VO2F (space group Imma) / r²SCAN / calculated band gap 0.6 eV
ordered Mg0.25Cd0.5Zn0.25S (space group P-42m) / PBEsol / ε(0) 9
Ca2LuWO6 (space group C2/m), on the lattice of Sr2LuWO6 / r2SCAN+D3(BJ)-ATM / density of states within about 0.2 eV of the Fermi energy 0.480 states/eV per atom
Al2TeSe4 (space group I4/m), +2% biaxial strain in the (001) plane / r²SCAN / lattice parameter a 7.842 Å / cell parameter along the c axis 6.329 Å / theoretical density 4.245 g/cm^3 / average nearest-neighbor distance 2.474 Å / shortest Te–X distance (X in the first shell) 2.847 Å / maximum first-shell Te–neighbour separation r_max 2.847 Å
OsPdAs (space group F-43m) / optB88-vdW / volume per atom 17 Å³/atom
NiO2 (nickel dioxide) (space group P63mc), +1.5% biaxial strain in the (0001) plane, other dimensions held / r2SCAN+D3(BJ) / calculated minimum vertical band gap 1.497 eV
SrCa2P2 (space group P-3m1) / PET-OMAD-S+D3(BJ) (machine-learned potential) (remark: without LO-TO splitting) / highest-frequency Γ mode without LO–TO splitting 278 cm⁻¹
ZnCdO2 (space group P4/mmm), +3.6% uniaxial strain along [001] / r²SCAN / average strain perpendicular to the loading direction -1.135 %
AlSbO4 (aluminum antimonate) (space group Cmmm) / LDA / highest Γ-point phonon frequency of the simulation cell 790.9 cm⁻¹
MgCd2BeS4 (space group Pm) / PBEsol / CBM effective mass 0.20 m_e
CuAgCdSnSe4 (space group I-4) / SCAN (remark: doubtful: it includes the strain energy of another functional's geometry) / formation energy per atom -0.4 eV atom⁻¹
RbTaSCl4 (space group C2), +2% biaxial strain in the (010) plane / r²SCAN / energy relative to the unstrained structure 1.398 meV/atom / average of the two in-plane principal stresses (tension taken as positive) 0.374 GPa
AlAu3 (space group Pm-3m) / PBEsol / formation energy per atom -0.2 eV atom⁻¹
Rb2TeO4 (rubidium tellurate) (space group I-42m) / r²SCAN / formation energy per atom -1.5 eV atom⁻¹
In4NPAs2 (space group P3m1), +3% biaxial strain in the (10-10) plane / PBEsol / calculated band gap 0.0 eV
K4SeSO6 (space group P3m1) / PBEsol / mean electronic dielectric constant ε_∞ 2.594 / directionally averaged long-wavelength refractive index 1.611 / birefringence (n_e − n_o) -0.046
zinc-blende CdS (space group F-43m), +1.5% shear strain between [110] and [001] / r²SCAN / average nearest-neighbor distance 2.546 Å / shortest Cd–X distance (X in the first shell) 2.546 Å / maximum first-shell Cd–neighbour separation r_max 2.550 Å
Na2CuAsS4 (space group I-42m) / HSE06 / lowest ω_opt(Γ) (< 0 if imaginary) 69.32 cm⁻¹
full-Heusler CrCo2In / r²SCAN / lowest ω_opt(Γ) (< 0 if imaginary) 197.9 cm⁻¹
Ca3NF3 (space group P21/m) / HSE06 / calculated band gap 3.4 eV
LaIrH6 (space group R-3m), -2.4% biaxial strain in the (11-20) plane / PBEsol / ε(0) 25
CuAlO2 (space group Pna21) / MACE-MPA-0 (machine-learned potential) / lowest ω_opt(Γ) (< 0 if imaginary) 36.15 cm⁻¹
V6SiAs (space group Pm-3) / LAK / formation energy per atom -0.5 eV atom⁻¹
Ca3NbO4 (space group P2/c), on the lattice of Ca3VO4 / r²SCAN / density of states within about 0.4 eV of the Fermi energy 0.193 states/eV per atom
chalcopyrite beryllium silicon nitride, +1.5% biaxial strain in the (100) plane, other dimensions held / r²SCAN / energy relative to the unstrained structure 6.058 meV/atom / average of the two in-plane principal stresses (tension taken as positive) 7.997 GPa
SnWSe2Te2 (space group P3m1) / MS-PBEl (remark: doubtful: it includes the strain energy of another functional's geometry) / formation energy per atom -0.1 eV atom⁻¹
Y2Mn3FeAl4C2 (space group Fmmm) / LDA / density of states within about 0.4 eV of the Fermi energy 0.659 states/eV per atom / spin polarization around the Fermi energy -7.61 % / largest local spin magnetic moment μ_spin 0.983 Bohr magnetons
Ta2WSi2 (space group P4/mbm) / r2SCAN+SOC / formation energy per atom -0.4 eV atom⁻¹
ordered HgS0.25Se0.25Te0.5 (space group I-42m), -1.2% uniaxial strain along [110] / optB88-vdW / volume per atom 32 Å³/atom
Li2BeS2 (space group Ibam) / HISS / calculated band gap 5.5 eV
Hf3TiCN3 (space group P4/mmm), on the lattice of Hf3ZrCN3 / PBEsol / density of states within about 0.2 eV of the Fermi energy 0.331 states/eV per atom
BaOs2O6 (space group P-31m) / PBEsol / calculated band gap 0.0 eV